First-principles data

orthorhombic B₄PAsSb₂ [Amm2], biaxial ε∥ = +1.5%, (010) plane; DFT (r2SCAN); first-shell Sb bond distance (max.): 2.266 Å; strain along the (010) plane normal: -0.389 %